We ran hybrid DFT (HSE06) on BaCr2H6 in Cmmm and found that its calculated least direct gap is 0.72 eV.
We ran hybrid DFT (HSE06) on UAm3O7 in Cmcm and found that its calculated least direct gap is 2.19 eV.
When FrGa(SeO4)2 in C2/m is calculated with hybrid DFT (HSE06), the calculated least direct gap is 5.10 eV, the calculated band gap with spin-orbit coupling is 5.00 eV and the calculated least direct gap with spin-orbit coupling is 5.10 eV.
We ran hybrid DFT (HSE06) on ThS2Br2 in C2/m and found that its calculated least direct gap is 3.09 eV, its calculated band gap with spin-orbit coupling is 3.08 eV and its calculated least direct gap with spin-orbit coupling is 3.09 eV.